Simulation summary

- LuScZrWRu4 (R3m): r2SCAN meta-GGA calculated band-gap energy 0.00 eV